Calculated properties

At the r2SCAN meta-GGA level, AmBrF (P4/nmm, no. 129) shows an energy above hull of 0.0 meV/atom, a cohesive energy of 4.52 eV/atom, a density of 8.74 g/cm³ and a formation energy with spin-orbit coupling of -2.941 eV/atom.
According to r2SCAN meta-GGA, Rh$_{2}$Pt$_{8}$Ag (C2/m, no. 12) has a calculated band gap of 0.00 eV.
At the r2SCAN meta-GGA level, Ti$_{5}$Ge$_{3}$N (P6$_{3}$/mcm, no. 193) shows an electrons per atom (filled shells, Ti 3d) of 2.9, a band centre from the Fermi level (filled shells, Ti 3d) of -2.04 eV, an electrons per atom (filled shells, Ge 4s) of 1.4, a band centre from the Fermi level (filled shells, Ge 4s) of -9.21 eV, an electrons per atom (filled shells, Ge 4p) of 3.2 and a band centre from the Fermi level (filled shells, Ge 4p) of -3.16 eV.
At the r2SCAN+rVV10 level, CuC$_{10}$N$_{2}$H$_{8}$Cl$_{4}$ (P$\bar{1}$, no. 2) shows a distance to the next valence band of its spin of 0.17 eV.
At the r2SCAN meta-GGA level, La$_{12}$RuIr$_{6}$ (R$\bar{3}$, no. 148) shows an electrons per atom (filled shells, La 5d) of 2.1, a band centre from the Fermi level (filled shells, La 5d) of -2.17 eV, an electrons per atom (filled shells, La 4f) of 0.2, a band centre from the Fermi level (filled shells, La 4f) of -2.24 eV, an electrons per atom (filled shells, Ru 4d) of 7.4 and a band centre from the Fermi level (filled shells, Ru 4d) of -2.22 eV.
At the r2SCAN meta-GGA level, AuPF6 (Fm-3m) (remark: elastically unstable) shows a density of 4.02 g/cm³.
According to r2SCAN + SOC, Fr$_{2}$ZrTe$_{3}$O$_{12}$ (R$\bar{3}$m, no. 166) has a valence spin splitting of 0.00 meV, a valence spin splitting coefficient α of 0.00 eV Å, a conduction spin splitting of 0.00 meV and a conduction spin splitting coefficient α of 0.00 eV Å.
At the r2SCAN meta-GGA level, Ba$_{7}$Rh$_{3}$ (P6$_{3}$mc, no. 186) shows an energy of formation of -0.17 eV/atom.